Relaxed structures from a DFT study of a single Al adatom at a B step (with a triangular microfacet), with Ti in every second site of its edge, of Al(111)

They can include metastable forms and reference structures, such as a clean host or a free molecule. Learned potentials proposed many of the starting structures, and made any amorphous part.

A clean slab (Al94Ti2, net moment 2.9 μB), relaxed in r2SCAN+rVV10 with the first 48 atoms held:
96
Lattice="11.284 0 0 0 13.2317 0 0 0 25.3" pbc="T T F"
Al -0.001 4.811 2
Al 2.82 4.811 2
Al 5.641 4.811 2
Al 8.462 4.811 2
Al 1.41 7.217 2.425
Al 4.231 7.217 2.425
Al 7.052 7.217 2.425
Al 9.873 7.217 2.425
Al -0.001 9.623 2.851
Al 2.82 9.623 2.851
Al 5.641 9.623 2.851
Al 8.462 9.623 2.851
Al 1.41 12.029 3.276
Al 4.231 12.029 3.276
Al 7.052 12.029 3.276
Al 9.873 12.029 3.276
Al -0.001 1.203 3.701
Al 2.82 1.203 3.701
Al 5.641 1.203 3.701
Al 8.462 1.203 3.701
Al 1.41 3.609 4.126
Al 4.231 3.609 4.126
Al 7.052 3.609 4.126
Al 9.873 3.609 4.126
Al -0.001 6.014 4.552
Al 2.82 6.014 4.552
Al 5.641 6.014 4.552
Al 8.462 6.014 4.552
Al 1.41 8.42 4.977
Al 4.231 8.42 4.977
Al 7.052 8.42 4.977
Al 9.873 8.42 4.977
Al -0.001 10.826 5.402
Al 2.82 10.826 5.402
Al 5.641 10.826 5.402
Al 8.462 10.826 5.402
Al 1.41 0 5.828
Al 4.231 0 5.828
Al 7.052 0 5.828
Al 9.873 0 5.828
Al -0.001 2.406 6.253
Al 2.82 2.406 6.253
Al 5.641 2.406 6.253
Al 8.462 2.406 6.253
Al 1.41 4.811 6.678
Al 4.231 4.811 6.678
Al 7.052 4.811 6.678
Al 9.873 4.811 6.678
Al 0.006 7.218 7.134
Al 2.813 7.218 7.134
Al 5.649 7.218 7.134
Al 8.455 7.218 7.134
Al 1.41 9.617 7.563
Al 4.231 9.635 7.568
Al 7.052 9.617 7.563
Al 9.873 9.635 7.568
Al 2.821 12.047 7.945
Al 5.64 12.047 7.945
Al 8.463 12.047 7.945
Al 11.282 12.047 7.945
Al 1.41 1.247 8.398
Al 4.231 1.232 8.371
Al 7.052 1.247 8.398
Al 9.873 1.232 8.371
Al 0.002 3.64 8.798
Al 2.818 3.64 8.798
Al 5.644 3.64 8.798
Al 8.46 3.64 8.798
Al 4.231 6.023 9.228
Al 9.873 6.023 9.228
Al 1.41 6.026 9.251
Al 7.052 6.026 9.251
Al 0.004 8.463 9.782
Al 2.815 8.463 9.782
Al 5.646 8.463 9.782
Al 8.457 8.463 9.782
Al 1.41 10.866 10.094
Al 4.231 10.859 10.145
Al 7.052 10.866 10.094
Al 9.873 10.859 10.145
Al 0.012 0.021 10.517
Al 2.808 0.021 10.517
Al 5.654 0.021 10.517
Al 8.45 0.021 10.517
Al 4.231 2.371 10.927
Al 9.873 2.371 10.927
Al 1.41 2.433 10.979
Al 7.052 2.433 10.979
Al 2.829 4.775 11.37
Al 5.633 4.775 11.37
Al 8.471 4.775 11.37
Al 11.275 4.775 11.37
Ti 4.231 7.108 11.708
Ti 9.873 7.108 11.708
Al 1.41 7.123 11.835
Al 7.052 7.123 11.835

A clean slab (Al94Ti2), relaxed in PBEsol with the first 48 atoms held:
96
Lattice="11.3542 0 0 0 13.314 0 0 0 25.4574" pbc="T T F"
Al -0.001 4.841 2.012
Al 2.838 4.841 2.012
Al 5.676 4.841 2.012
Al 8.515 4.841 2.012
Al 1.418 7.262 2.44
Al 4.257 7.262 2.44
Al 7.096 7.262 2.44
Al 9.934 7.262 2.44
Al -0.001 9.683 2.868
Al 2.838 9.683 2.868
Al 5.676 9.683 2.868
Al 8.515 9.683 2.868
Al 1.418 12.104 3.296
Al 4.257 12.104 3.296
Al 7.096 12.104 3.296
Al 9.934 12.104 3.296
Al -0.001 1.21 3.724
Al 2.838 1.21 3.724
Al 5.676 1.21 3.724
Al 8.515 1.21 3.724
Al 1.418 3.631 4.152
Al 4.257 3.631 4.152
Al 7.096 3.631 4.152
Al 9.934 3.631 4.152
Al -0.001 6.052 4.58
Al 2.838 6.052 4.58
Al 5.676 6.052 4.58
Al 8.515 6.052 4.58
Al 1.418 8.473 5.008
Al 4.257 8.473 5.008
Al 7.096 8.473 5.008
Al 9.934 8.473 5.008
Al -0.001 10.893 5.436
Al 2.838 10.893 5.436
Al 5.676 10.893 5.436
Al 8.515 10.893 5.436
Al 1.418 0 5.864
Al 4.257 0 5.864
Al 7.096 0 5.864
Al 9.934 0 5.864
Al -0.001 2.421 6.292
Al 2.838 2.421 6.292
Al 5.676 2.421 6.292
Al 8.515 2.421 6.292
Al 1.418 4.841 6.72
Al 4.257 4.841 6.72
Al 7.096 4.841 6.72
Al 9.934 4.841 6.72
Al 0.007 7.272 7.167
Al 2.83 7.272 7.167
Al 5.684 7.272 7.167
Al 8.507 7.272 7.167
Al 1.418 9.678 7.614
Al 4.257 9.703 7.616
Al 7.096 9.678 7.614
Al 9.934 9.703 7.616
Al 2.839 12.129 7.987
Al 5.675 12.129 7.987
Al 8.517 12.129 7.987
Al 11.352 12.129 7.987
Al 4.257 1.249 8.419
Al 9.934 1.249 8.419
Al 1.418 1.266 8.449
Al 7.096 1.266 8.449
Al 0.004 3.669 8.846
Al 2.833 3.669 8.846
Al 5.681 3.669 8.846
Al 8.51 3.669 8.846
Al 1.418 6.085 9.29
Al 4.257 6.069 9.26
Al 7.096 6.085 9.29
Al 9.934 6.069 9.26
Al 0 8.543 9.853
Al 2.837 8.543 9.853
Al 5.677 8.543 9.853
Al 8.514 8.543 9.853
Al 1.418 10.951 10.152
Al 4.257 10.951 10.202
Al 7.096 10.951 10.152
Al 9.934 10.951 10.202
Al 0.015 0.045 10.577
Al 2.822 0.045 10.577
Al 5.692 0.045 10.577
Al 8.499 0.045 10.577
Al 4.257 2.406 10.99
Al 9.934 2.406 10.99
Al 1.418 2.476 11.048
Al 7.096 2.476 11.048
Al 2.853 4.831 11.425
Al 5.662 4.831 11.425
Al 8.53 4.831 11.425
Al 11.339 4.831 11.425
Ti 4.257 7.133 11.691
Ti 9.934 7.133 11.691
Al 1.418 7.192 11.873
Al 7.096 7.192 11.873

A clean slab (Al94Ti2, net moment 1.6 μB), relaxed in RPBE with the first 48 atoms held:
96
Lattice="11.4993 0 0 0 13.4841 0 0 0 25.7827" pbc="T T F"
Al -0.001 4.903 2.038
Al 2.874 4.903 2.038
Al 5.749 4.903 2.038
Al 8.624 4.903 2.038
Al 1.437 7.355 2.472
Al 4.311 7.355 2.472
Al 7.186 7.355 2.472
Al 10.061 7.355 2.472
Al -0.001 9.807 2.905
Al 2.874 9.807 2.905
Al 5.749 9.807 2.905
Al 8.624 9.807 2.905
Al 1.437 12.258 3.338
Al 4.311 12.258 3.338
Al 7.186 12.258 3.338
Al 10.061 12.258 3.338
Al -0.001 1.226 3.772
Al 2.874 1.226 3.772
Al 5.749 1.226 3.772
Al 8.624 1.226 3.772
Al 1.437 3.677 4.205
Al 4.311 3.677 4.205
Al 7.186 3.677 4.205
Al 10.061 3.677 4.205
Al -0.001 6.129 4.638
Al 2.874 6.129 4.638
Al 5.749 6.129 4.638
Al 8.624 6.129 4.638
Al 1.437 8.581 5.072
Al 4.311 8.581 5.072
Al 7.186 8.581 5.072
Al 10.061 8.581 5.072
Al -0.001 11.033 5.505
Al 2.874 11.033 5.505
Al 5.749 11.033 5.505
Al 8.624 11.033 5.505
Al 1.437 0 5.939
Al 4.311 0 5.939
Al 7.186 0 5.939
Al 10.061 0 5.939
Al -0.001 2.452 6.372
Al 2.874 2.452 6.372
Al 5.749 2.452 6.372
Al 8.624 2.452 6.372
Al 1.437 4.903 6.806
Al 4.311 4.903 6.806
Al 7.186 4.903 6.806
Al 10.061 4.903 6.806
Al 0.006 7.366 7.263
Al 2.867 7.366 7.263
Al 5.756 7.366 7.263
Al 8.617 7.366 7.263
Al 1.437 9.798 7.708
Al 4.311 9.822 7.713
Al 7.186 9.798 7.708
Al 10.061 9.822 7.713
Al 2.876 12.288 8.078
Al 5.747 12.288 8.078
Al 8.626 12.288 8.078
Al 11.497 12.288 8.078
Al 4.311 1.272 8.523
Al 10.061 1.272 8.523
Al 1.437 1.289 8.553
Al 7.186 1.289 8.553
Al 0.003 3.722 8.956
Al 2.87 3.722 8.956
Al 5.753 3.722 8.956
Al 8.619 3.722 8.956
Al 1.437 6.167 9.41
Al 4.311 6.151 9.382
Al 7.186 6.167 9.41
Al 10.061 6.151 9.382
Al 0.002 8.66 9.998
Al 2.872 8.66 9.998
Al 5.751 8.66 9.998
Al 8.621 8.66 9.998
Al 1.437 11.101 10.264
Al 4.311 11.107 10.309
Al 7.186 11.101 10.264
Al 10.061 11.107 10.309
Al 0.016 0.051 10.704
Al 2.857 0.051 10.704
Al 5.766 0.051 10.704
Al 8.607 0.051 10.704
Al 4.311 2.434 11.127
Al 10.061 2.434 11.127
Al 1.437 2.504 11.188
Al 7.186 2.504 11.188
Al 2.886 4.878 11.567
Al 5.737 4.878 11.567
Al 8.636 4.878 11.567
Al 11.487 4.878 11.567
Ti 4.311 7.214 11.868
Ti 10.061 7.214 11.868
Al 1.437 7.269 12.044
Al 7.186 7.269 12.044
